Calculated properties

PET-OMat-S (machine-learned potential) predicts that δ-tungsten mononitride (sheared by +2.25% between the [0001] and [1-100] axes) has a lowest optical phonon at the zone centre (negative if imaginary) of 304.8 cm⁻¹.
MACE-MPA-0 (machine-learned potential) predicts that MgZn5CdO7 in Cm, no. 8 has a shear modulus (Hill average) of 37.52 GPa, a Young's modulus (Hill average) of 101.7 GPa, a highest zone-centre vibration of the computed cell of 542.4 cm⁻¹, an energy of mixing from MgZn6O7 and MgCd6O7 in the Imm2 structure of 6.902 meV/atom, a Poisson's ratio (Hill average) of 0.355 and a longitudinal speed of sound in a polycrystal of 5.631 km/s.
MACE-MPA-0 (machine-learned potential) gives LaSc2NO2 in P-3m1, no. 164 a shear modulus (Hill average) of 103.8 GPa, a Young's modulus (Hill average) of 258.7 GPa, an elastic constant C11 of 304.4 GPa, an elastic constant C12 of 90.71 GPa, an elastic constant C13 of 101.3 GPa and an elastic constant C33 of 330.0 GPa.
HISS gives ScZrN2 in P4/mmm, no. 123 (uniaxial strain ε = -1% along [110]) a computed band gap of 0.00 eV.